DFT results

Cs2Li4AsSb (space group Pmm2) by DFT-HSE06 -> calculated energy gap 1.39 eV
LaAu2AgAl2 (space group P-3m1) by AM05 -> DOS within ~0.2 eV of EF 0.516 states/eV per atom
As4BeCdSi2 (space group I-4, #82) by WC -> calculated minimum direct energy gap 1.149 eV
IrTa2Ti (space group Fm-3m, #225) by WC -> DOS within ~0.2 eV of EF 0.680 states/eV per atom, mean carrier speed at the Fermi energy 4.015 10⁵ m/s